| Compound | Space group | System | Theory | Remark | Result |
|---|---|---|---|---|---|
| cubic Mo | Im-3m | isolated 0.63 nm thick (100) slab, decomposed using atomic-sphere projections, conduction along [001] at 300 K, film of 4 atomic planes | DFT (r2SCAN) | magnetic here, unlike the bulk, perhaps spuriously; functionals differ widely on its moments | share of the ballistic conductance (layer 1 from the top) 34.7 %; share of the ballistic conductance (layer 2 from the top) 15.3 % |
| MIM structure with a monoclinic HfO2(010) dielectric and TiN(001) electrodes | - | O atom (bonded to 3 Hf at 2.02 to 2.09 Å; 2.5 Å from the defect's centre; 4.3 Å into the monoclinic HfO2(010) from the electrode's outer plane) at interstitial O (2.1 Å into the monoclinic HfO2(010) from the electrode's outer plane) in a stack | r2SCAN ΔSCF | atoms' shifts narrowly missed their lab check; one small model of the interface; the stack has a lower, rebuilt form; includes a wider rearrangement of the stack; atoms move off their sites; the oxide's binding energies are probably too high | core-level O 1s binding energy (from the Fermi level, calibrated to one measured line) 530.92 eV |
| gas-phase reaction WCl5(OMe2) → WCl5 + Me2O | - | - | PBE0-D3(BJ) | - | W-O distance to the leaving ligand in the reactant 2.190 Å; total Wiberg-Mayer bond order to the leaving ligand 0.33; relaxed force constant of the bond that breaks 104 N/m; Bader charge on the leaving ligand in the reactant 0.10 e; electronic dissociation energy to unrelaxed fragments 147 kJ/mol |
| amorphous InGaZnO_x (In/Ga/Zn molar ratio 1/1/2) | - | In atom (neighbours O at 2.08, 2.14, 2.23, 2.26, 2.27 and 2.36 Å; nearest metal Zn at 2.99 Å; 5.22 Å from the defect) at an O vacancy holding one H (charge 0; as H on metal; the missing O was bonded to 1 Ga and 2 Zn; nearest metals Ga at 1.8 Å, Zn at 2.1 Å, Zn at 2.7 Å, Zn at 2.8 Å and Zn at 3.7 Å) | DFT (r2SCAN) | a learned potential made the glass; it may ionize in a larger cell; this form is never the stable one in HSE06 | net s spin on the atom (in its PAW sphere) 0.004 electrons; net p spin on the atom (in its PAW sphere) 0.001 electrons; net d spin on the atom (in its PAW sphere) 0.001 electrons |
| methylated amorphous SiO2 (a model of SiOCH), with 2.8 Si-CH3 and 1.4 OH per nm² | - | reaction [C2H3O2]* + Ru(C6H6)(chd) → [C2H3O2]Ru(C6H6)* + chd (Ru(C6H6)(chd) = (benzene)(1,3-cyclohexadiene)ruthenium) at a full inhibitor layer of acetic acid (bound by AcOH + OH* → C2H3O2* + H2O; 0.7 per nm²), 1.45 nm² cell, gas at 10 Pa | transition-state theory on HSE06-D3(BJ)//r2SCAN+rVV10 | not checked against measurements; from a constrained structure, not a true saddle; one patch of a glass that a learned potential made; the products lie above the transition state; the slab may have a lower form; with estimated vibrations | log10 of the rate constant of the reaction from the adsorbed state in s⁻¹ (250 °C) -20.0 |
| CH4 on an a-InGaZnO4 surface with an OH density of 6.9 nm⁻² | - | associative (non-dissociative) adsorption at 0.86 nm⁻² | r2SCAN+rVV10 | not checked against measurements; one small patch, and a learned potential made the glass; the surface is metastable, as it has a lower form | adsorption energy (negative if bound) -0.27 eV |
| Be-doped wurtzite ZnO with Be on 41.7% of cation sites | - | zero stress, one Zn28Be20O48 special quasirandom structure (SQS), single-domain | DFT (LDA) | not checked against measurements | piezoelectric constant e33 0.92 C/m²; piezoelectric constant e31 -0.56 C/m²; piezoelectric constant e15 -0.40 C/m²; piezoelectric constant e31,f of a clamped film -0.94 C/m² |
| gaseous N,N'-di-tert-butylacetamidine (HtBu-amd) | - | C atom (bonded to N and 3 C; C-N 1.47 Å, C-C 1.53 Å), molecule in isolation | r2SCAN on r2SCAN+rVV10 geometries | - | Bader charge of C (ground state) 0.42 e; Bader charge of C (with the core hole, counting its charge) -0.67 e |
| adsorbed layer of F atoms on Rh(111) | - | slab area 1.01 × 10⁻¹⁴ cm² per cell | r2SCAN+rVV10//rev-vdW-DF2 | at best metastable in rev-vdW-DF2; may be far too high, as forms that rebuild the surface were set aside; the slab's lower magnetic state isn't used | mean formation energy per adsorbate (19.9 per nm², against F2(g)) -1.73 eV |
| the gas-phase reaction CoCp(CO) + SiH(OSiH3)3 → CoH(Si(OSiH3)3)Cp(CO) | - | second reactant: a molecular model of a hydride; surface modeled: silica | collision-limit rate theory on PW6B95-D3(BJ)//ωB97X-D3(BJ) | not checked against measurements; no saddle was found, and the real rate may be far lower; needs a change of spin, so may be far slower; the bond is only partly broken in the product | log10 of an upper bound on the rate constant in cm³ molecule⁻¹ s⁻¹ (100 °C, singlet path, high-pressure limit) -9.6; log10 of an upper bound on the rate constant in cm³ molecule⁻¹ s⁻¹ (200 °C, singlet path, high-pressure limit) -9.8; log10 of an upper bound on the rate constant in cm³ molecule⁻¹ s⁻¹ (300 °C, singlet path, high-pressure limit) -10.7; log10 of an upper bound on the rate constant in cm³ molecule⁻¹ s⁻¹ (400 °C, singlet path, high-pressure limit) -11.5 |
| the reaction BH2OC(CH3)(CHC(CH3)(O))* → acac* + BH2* on Ru(0001) | - | acac: acetylacetonate | rev-vdW-DF2 | - | B-O distance in the transition state (breaking bond) 1.99 Å; magnitude of the transition state's imaginary frequency (rigid slab) 184 cm-1; net Bader charge on the adsorbate in the transition state -1.03 e; zero-point correction to the forward barrier -0.06 eV |
| parallel-aligned MoSe2 bilayer undergoing in-plane interlayer translation from AbA BcB to AbA CaC registry | - | vertical pressure Pz = 2 GPa, site labels in bottom-up order, uppercase anions | r2SCAN+rVV10 | not checked against measurements | 2D elastic constant C11 of one layer 121.0 N/m; 2D elastic constant C12 of one layer 28.0 N/m |
| tetragonal TaP | I41md | isolated 1.09 nm thick (112) slab, asymmetric slab of 10 atomic layers, Ta-terminated top surface, T = 300 K, transport along [11-1] | DFT (r2SCAN) | not checked against measurements; magnetic here, unlike the bulk, perhaps spuriously; functionals differ widely on its moments | ballistic conductance per width 3.19 G₀/nm; ballistic conductance per cross-sectional area 0.227 ×10¹⁵ S/m²; ratio to the bulk's ballistic conductance per area 7.40; ratio to the bulk's conductivity (at the same constant relaxation time) 3.76; share of the ballistic conductance in the majority spin channel 44 % |
| 4H-SiC | P63mc | interstitial Ti, net spin 3 μB at charge +1 and 2 μB at charge 0 | HISS | the spin is unsure; such values missed their lab check | relaxation energy (charge +1, from the geometry of charge 0) 0.33 eV; Huang Rhys factor (charge +1, from the geometry of charge 0) 5.0; effective phonon energy (charge +1, along the +1/0 configuration coordinate) 56 meV; relaxation energy (charge 0, from the geometry of charge +1) 0.29 eV; Huang Rhys factor (charge 0, from the geometry of charge +1) 4.5; effective phonon energy (charge 0, along the +1/0 configuration coordinate) 53 meV |
| In-Zn-O in the amorphous phase (In:Zn at. ratio 1:2) | - | Zn atom (neighbours O at 1.91, 1.94 and 1.95 Å; H at 1.70 Å; nearest metal In at 2.87 Å; 1.7 Å from the defect) at an O vacancy holding one H (charge -1; as H on metal; the missing O was bonded to 2 In and 2 Zn; nearest metals Zn at 1.9 Å, Zn at 2.0 Å, In at 2.2 Å, In at 2.4 Å and Zn at 3.3 Å) | DFT (r2SCAN) | such values missed their lab check; a learned potential made the glass; it may ionize in a larger cell; metals trap two of the electrons, and in HSE06 such forms are almost never as stable as charge +1 | quadrupole coupling C_Q of ⁶⁷Zn -16.2 MHz; field-gradient asymmetry η 0.64 |
| monoclinic Hf0.5Zr0.5O2 (P21/c) with uncompensated O vacancies on 6.25% of O sites | - | fully relaxed, single Hf16Zr16O60 SQS | DFT (LDA) | not checked against measurements | mean static permittivity (at fixed strain) 19.8; mean optical permittivity 6.54; lowest principal static permittivity (at fixed strain) 16.8; middle principal static permittivity (at fixed strain) 20.0; highest principal static permittivity (at fixed strain) 22.8 |
| otherwise H-passivated Si(001)-2×1 surface | - | reaction SiHCl3(g) → SiHCl2* + Cl* (dissociative adsorption) at the two atoms of one dimer (bare Ge and bare Ge), slab model with a 2.36 nm² lateral cell | transition-state theory on HSE06-D3(BJ)//r2SCAN+rVV10 | r2SCAN+rVV10 missed its lab check on barriers | log10 of the rate constant of crossing the barrier in s⁻¹ (from the adsorbed state, 800 °C) 10.0; log10 of the rate constant of crossing the barrier in s⁻¹ (from the adsorbed state, 1000 °C) 10.3 |
| Pca2₁ HfO2 with 6.25% Sr on cation sites, compensated by vacancies on 3.12% of O sites | - | (111) film, 0% biaxial strain, one Hf30Sr2O62 SQS | DFT (LDA) | not checked against measurements | lattice constant a 5.204 Å; lattice constant b 4.981 Å; lattice constant c 5.048 Å |
| SiF2-Si + H2O2 reaction (aqueous Si-Si oxidation, Si(100) modeled as an edge of the H-terminated Si10 cage) | - | 1 M etchant, +3 explicit H2O, multi-step oxidation | ωB97M-V/SMD//B3LYP-D4 | this method missed its lab check | gas-phase electronic part of the Gibbs energy barrier at 25 °C -28.9 kJ/mol; continuum solvation part of the Gibbs energy barrier at 25 °C 27.9 kJ/mol; zero-point part of the Gibbs energy barrier at 25 °C 1.6 kJ/mol; thermal enthalpy part of the Gibbs energy barrier at 25 °C -1.6 kJ/mol; entropic (-TΔS) part of the Gibbs energy barrier at 25 °C 58.6 kJ/mol |
| a C dangling bond (backed by three Si, a C adatom over a second-layer C) near the interface of nitrided SiO2 on the polar faces of 4H-SiC | - | 0.5 Å into the amorphous SiO2 from interface 1, the Si face, (0001), of 4H-SiC against nitrided SiO2, total charge 0, reaction: C• + H2 → C-H + H | LC-ωPBE | one path at one site in one model; the same calculation in HSE06 missed its lab check | forward barrier 0.43 eV; reverse barrier 0.62 eV; reaction energy (final less initial state) -0.19 eV |
| gas-phase reaction CoCl2(NCMe) → CoCl2 + MeCN | - | NCMe: acetonitrile | a collision-limit estimate on r2SCAN-D4//PBE0-D3(BJ) | not checked against measurements | log10 of an upper bound on the high-pressure rate constant in s⁻¹ (200 °C) 6.0; log10 of an upper bound on the high-pressure rate constant in s⁻¹ (300 °C) 7.7; log10 of an upper bound on the high-pressure rate constant in s⁻¹ (400 °C) 8.9 |
| gaseous ReO | - | name: rhenium monoxide | binary-encounter-Bethe (BEB) theory on Hartree-Fock orbitals with an ωB97M-V threshold | not checked against measurements; Hartree-Fock's electronic state may differ from DFT's; a ground state's spin is unsure; lacks the spin-orbit correction | total electron-impact ionization cross section at 10 eV 0.247 Å²; total electron-impact ionization cross section at 12 eV 0.780 Å²; total electron-impact ionization cross section at 15 eV 1.63 Å²; total electron-impact ionization cross section at 20 eV 3.04 Å²; total electron-impact ionization cross section at 30 eV 4.83 Å²; total electron-impact ionization cross section at 50 eV 6.10 Å² |
| loss of Br⁻ from gaseous CBr⁻ leaving a neutral C atom | - | - | ωB97M-V//ωB97X-D3(BJ) | not checked against measurements | dissociation energy at 0 K 1.54 eV |
| amorphous In-Ga-Zn oxide (In:Ga:Zn = 2:3:1) | - | Ga atom (bonded to 5 O; 2.63 Å from the defect) at interstitial H (charge -1; as a hydroxyl; nearest metals Ga at 2.5 Å, Ga at 2.6 Å, Ga at 2.6 Å, In at 2.9 Å and In at 2.9 Å) | HSE06 on r2SCAN geometries | such values missed their lab check; a learned potential made the glass; it may ionize in a larger cell; metals trap two of the electrons, and in HSE06 such forms are almost never as stable as charge +1; the sign means little, as η is near 1 | quadrupole coupling C_Q of ⁷¹Ga 26.6 MHz |
| gas-phase insertion reaction of SiF2 with Al(CH3)2Cl giving Al(SiF2CH3)(CH3)Cl | - | - | r2SCAN-D4 on a saddle from the learned potential OrbMol-v2 | not checked against measurements; DFT didn't confirm this saddle | transition-state electronic energy relative to the separated reactants (singlet path) -47.9 kJ/mol |
| cyclo[C(CHCH3)CHCHCHCH]/RuAl(100) adsorption system (Al-terminated surface) | - | - | detailed balance with unit sticking on r2SCAN+rVV10//rev-vdW-DF2 | the same calculation in rev-vdW-DF2 missed its lab check on binding energies | log10 of the desorption rate constant in s⁻¹ (200 °C) -9.1; log10 of the desorption rate constant in s⁻¹ (300 °C) -4.3; log10 of the desorption rate constant in s⁻¹ (400 °C) -0.9 |
| (100) facet of HfF4 | - | ligand transfer F* + BCl3 → Cl* + BFCl2, which hands Cl to a top Hf atom (originally bonded to 6 F), periodic surface cell, 1.52 nm² in area | ωB97M-V//r2SCAN+rVV10 | not checked against measurements | adsorption energy before reaction (negative if bound) -0.61 eV; reaction energy (from the separated reactants to the separated products) -0.39 eV; reaction energy (from the separated reactants to the adsorbed products, before desorption) -0.66 eV; desorption energy of the gaseous product 0.26 eV |
| a-C:H with a hydrogen content of 36 at.% (simulation cell C96H54) | - | one CO molecule, at the diffusion bottleneck of one model cell, within a ring of 23 carbon atoms, centred 1.57 Å from the nearest atom of the undistorted glass, with a closest contact of 2.06 Å between O and H | rev-vdW-DF2 on r2SCAN+rVV10 geometries | not checked against measurements; the glass is a bond-switching model; for the intact gas, which may also react with the glass | barrier to permeation (highest point of the easiest path through the glass, relative to the free gas) 1.71 eV; barrier to diffusion (highest point of the easiest path through the glass, relative to the lowest site) 1.54 eV |
| gaseous InH2Cl | - | name: chlorodihydridoindium | PBE0-D3(BJ)//ωB97X-D3(BJ) | not checked against measurements | vertical ionization energy 10.45 eV; adiabatic ionization energy 10.02 eV; vertical electron affinity 0.49 eV; adiabatic electron affinity 1.08 eV; anion vertical detachment energy 1.95 eV |
| Fe_Ti at the 180° (100) domain wall in tetragonal PbTiO3 | - | film lattice parameters a and b pinned to SrTiO3, defect charge -1, on site (0.5, 0.5, 0.5) of the non-polar prototype cell, one defect in every 65 Å² of wall plane, wall held planar throughout its motion | LDA on r2SCAN+rVV10 geometries | not checked against measurements; uncorrected for its images' field, which can attract the wall; may not be converged with the cell's length | barrier for the wall to step through the defect (easier direction) 0.288 eV; barrier for the wall to step through the defect (harder direction) 0.290 eV; highest overall climb for the wall to pass the defect (easier direction) 0.414 eV; highest overall climb for the wall to pass the defect (harder direction) 0.416 eV |
| adlayer of Br* on ScSi(010) (Sc/Si termination, c < a < b) | - | slab area 1.16 × 10⁻¹⁴ cm² per cell | optB88-vdW//rev-vdW-DF2 | not checked against measurements; at best metastable in rev-vdW-DF2; the program warned about an electronic state | mean formation energy per adsorbate (9.5 per nm², against Br2(g)) -2.18 eV |
| a-In-Ga-O (In:Ga = 1:2) containing an Cl_i defect | - | site optimized at q = -1 to chloride, Cl bound to Ga, In and In neighbors at 2.38, 2.55 and 2.75 Å respectively, εF at the CBM, Cl chemical potential from ½Cl2 | DFT (r2SCAN) | a learned potential made the glass; not checked against measurements; one site in one model; includes a lasting rearrangement of the glass | formation energy (charge -1) -0.69 eV |